Simulation summary

TiSi2 (Fddd), interstitial B, under 1 bar each of B2H6 and H2, if no compound forms by PBEsol on rescaled r2SCAN geometries (remark: not checked against measurements; beyond the dilute limit, so only a formal value) => log10 of the solubility in B atoms per host atom (100 °C) -1.5, log10 of the solubility in B atoms per host atom (400 °C) 1.4, log10 of the solubility in B atoms per host atom (800 °C) 2.8
Ir (#225), interstitial B atom (B_i), B2H6/H2 atmosphere at 1 bar per gas, in the absence of compound formation by RPBE on rescaled r2SCAN geometries (remark: the same calculation in r2SCAN missed its lab check on heats of solution; beyond the dilute limit, so only a formal value) => log10 of the solubility in B atoms per host atom (400 °C) -0.7, log10 of the solubility in B atoms per host atom (800 °C) 1.5
W (#229), B bound to a monovacancy, exposed to B2H6 and H2 at 1 bar each, equilibrium vacancy population, compound formation suppressed by DFT (r2SCAN) (remark: not checked against measurements) => log10 of the solubility in B atoms per host atom (100 °C) -31.4, log10 of the solubility in B atoms per host atom (400 °C) -14.5, log10 of the solubility in B atoms per host atom (800 °C) -6.5
Ru (#194), interstitial B atom (B_i), B2H6/H2 atmosphere at 1 bar per gas, in the absence of compound formation by RPBE on rescaled r2SCAN geometries (remark: the same calculation in r2SCAN missed its lab check on heats of solution) => log10 of the solubility in B atoms per host atom (100 °C) -5.7
Al3Sc (Pm-3m), interstitial B, under 1 bar each of B2H6 and H2, if no compound forms by PBEsol on rescaled r2SCAN geometries (remark: not checked against measurements; beyond the dilute limit, so only a formal value) => log10 of the solubility in B atoms per host atom (800 °C) -1.8
NiSi (#62), interstitial B atom (B_i), B2H6/H2 atmosphere at 1 bar per gas, in the absence of compound formation by r2SCAN+rVV10 on rescaled r2SCAN geometries (remark: not checked against measurements) => log10 of the solubility in B atoms per host atom (100 °C) -21.3, log10 of the solubility in B atoms per host atom (400 °C) -9.5, log10 of the solubility in B atoms per host atom (800 °C) -4.0
Ni3Si (#221), interstitial B atom (B_i), B2H6/H2 atmosphere at 1 bar per gas, in the absence of compound formation by DFT (r2SCAN) (remark: not checked against measurements; beyond the dilute limit, so only a formal value) => log10 of the solubility in B atoms per host atom (800 °C) 0.2
Ni3Al (Pm-3m), interstitial B, under 1 bar each of B2H6 and H2, if no compound forms by r2SCAN+rVV10 on rescaled r2SCAN geometries (remark: not checked against measurements; run without spin, though r2SCAN would give the crystal moments; beyond the dilute limit, so only a formal value) => log10 of the solubility in B atoms per host atom (100 °C) 17.7, log10 of the solubility in B atoms per host atom (400 °C) 11.8, log10 of the solubility in B atoms per host atom (800 °C) 9.1
TaC (#225), interstitial B atom (B_i), B2H6/H2 atmosphere at 1 bar per gas, in the absence of compound formation by DFT (r2SCAN) (remark: not checked against measurements) => log10 of the solubility in B atoms per host atom (100 °C) -47.4, log10 of the solubility in B atoms per host atom (400 °C) -23.8, log10 of the solubility in B atoms per host atom (800 °C) -12.7
Co (Fm-3m), interstitial B, ferromagnetic, under 1 bar each of B2H6 and H2, if no compound forms by r2SCAN on rescaled RPBE geometries (remark: the same calculation in RPBE missed its lab check on heats of solution; this functional tends to overestimate metals' moments; beyond the dilute limit, so only a formal value) => log10 of the solubility in B atoms per host atom (800 °C) -0.7
TaN (#187), interstitial B atom (B_i), host N forced off its site and replaced there by B, exposed to 1 bar B2H6 + 1 bar H2, compound formation suppressed by PBEsol on rescaled r2SCAN geometries (remark: not checked against measurements) => log10 of the solubility in B atoms per host atom (100 °C) -62.0, log10 of the solubility in B atoms per host atom (400 °C) -32.3, log10 of the solubility in B atoms per host atom (800 °C) -18.4
RhSi (Pnma), interstitial B, under 1 bar each of B2H6 and H2, if no compound forms by RPBE on rescaled r2SCAN geometries (remark: not checked against measurements; beyond the dilute limit, so only a formal value) => log10 of the solubility in B atoms per host atom (800 °C) -0.8